Calculated properties

Compound; Case; Method; Remark; Result
ScCp2Cl* + AlH(CH3)2* → ScCp2* + AlH(CH3)2Cl* on the Al/Sc-terminated Al3Sc(111) surface; -; RPBE//rev-vdW-DF2; "the path may rise further; only an estimate, as no saddle converged; further bonds break past the saddle"; activation barrier from the separately adsorbed reactants 1.11 eV
gas-phase reaction RuCp(allyl)(CO) → RuCp(CO) + allyl; -; a collision-limit estimate on ωB97M-V//PBE0-D3(BJ); "not checked against measurements; unsure, as CCSD(T) disagrees"; "log10 of an upper bound on the high-pressure rate constant in s⁻¹ (200 °C) -18.2; log10 of an upper bound on the high-pressure rate constant in s⁻¹ (300 °C) -11.4; log10 of an upper bound on the high-pressure rate constant in s⁻¹ (400 °C) -6.7"
amorphous Si3N4 slab with coverages of 4.3 NH2 nm⁻² and 4.3 NH nm⁻², holding the Mo(cht)(CO)2 fragment left when Mo(cht)(CO)3 loses CO; H2 adsorbed, 1.16 nm² cell, gas at 10 Pa; transition-state theory on optB88-vdW//r2SCAN+rVV10; "not checked against measurements; one patch of a glass that a learned potential made; the slab has a lower form"; log10 of the equilibrium fractional coverage by the intact molecule, ignoring reactions (250 °C) -7.7
Cr-for-Se substitution in a freestanding 2H-phase MoSe2 monolayer; -; HSE; such sites, shapes and spins missed their lab check; Bader charge of the Cr atom (charge -1) 0.61 e
amorphous InGaZnO4 (a-InGaZnO4); "Zn atom (neighbours O at 1.94, 1.96, 1.97 and 2.13 Å; nearest metal Zn at 2.87 Å; 2.11 Å from the defect) at an O vacancy (charge +2; the missing O was bonded to 1 In and 3 Zn; nearest metals Zn at 2.0 Å, Zn at 2.1 Å, In at 2.3 Å, Zn at 2.6 Å and In at 3.2 Å)"; r²SCAN; "such values missed their lab check; a learned potential made the glass"; "quadrupole coupling C_Q of ⁶⁷Zn 23.0 MHz; field-gradient asymmetry η 0.81"
amorphous phase of In-Ga-Zn-O with 2:1:1 cation stoichiometry; "In atom (bonded to 6 O; 3.84 Å from the defect) at an O vacancy (charge 0; the missing O was bonded to 2 In and 2 Zn; nearest metals Zn at 1.6 Å, In at 1.9 Å, In at 2.2 Å, Zn at 2.4 Å and In at 3.5 Å)"; LAK on r2SCAN geometries; "such values missed their lab check, which had only other elements; a learned potential made the glass"; quadrupole coupling C_Q of ¹¹⁵In -102 MHz
O-deficient, La-doped monoclinic HfO2 (P21/c), 6.25% of cation sites holding La and 1.56% of O sites empty for charge neutrality; clamped to the polar phase's (111) plane at +1% biaxial strain, in its own lowest orientation, one quasi-random Hf30La2O63 cell; r2SCAN+rVV10; -; "effective coordination number of La 6.1; mean bond length of La 2.364 Å; effective coordination number of Hf 6.6; mean bond length of Hf 2.119 Å; effective coordination number of O 3.3; mean bond length of O 2.121 Å"
SiHCl* on Si-terminated TaSi2(10-12); -; rev-vdW-DF2; -; "shortest bond from adsorbate Si to surface Si 2.44 Å; shortest bond from adsorbate Si to surface Ta 2.57 Å; shortest bond from adsorbate H to surface Ta 1.88 Å; Si-H bond length within the adsorbate 1.79 Å; Si-Cl bond length within the adsorbate 2.08 Å"